First-principles data

formula  space group  method  H adsorption energy (HSE06) [eV]  S adsorption energy (HSE06) [eV]  difference in adsorption energies (H minus S) at the HSE06 level [eV]
LaIr4B4 (100)  P42/n, No. 86  the study of adsorption in HSE06 (starting from r²SCAN's structures)  -0.43  -1.225  0.80